Simulation summary

Na2InUCl8 [P2/m] was studied in r2SCAN+U, where its magnetisation equals 0.11 T.

Ag$_2$AlF$_6$ [No. 14] was studied in DFT (r2SCAN), where its magnetisation equals 0.092 T and its spin polarisation at Fermi level equals -100 %.

Within DFT (r2SCAN), YbFe6Ga6 [Immm] is found to have a magnetisation of 0.78 T and a spin polarisation at Fermi level of 30 %.

Within DFT (r2SCAN), Sc$_3$NiSi$_3$ [No. 62] is found to have a magnetisation of 0.027 T and a spin polarisation at Fermi level of 1 %.

CsKEu$_2$Bi$_2$ [No. 99] was studied in r2SCAN+rVV10, where its magnetisation equals 0.60 T.

YMgZr$_2$Ir$_4$ [No. 166] was studied in DFT (r2SCAN), where its magnetisation equals 0.077 T and its spin polarisation at Fermi level equals 43 %.

Fe$_6$AlSn [No. 123] was studied in DFT (r2SCAN), where its magnetisation equals 1.71 T and its spin polarisation at Fermi level equals -33 %.

Na$_4$BiPu$_3$S$_8$ [No. 166] was studied in DFT (r2SCAN), where its magnetisation equals 0.46 T.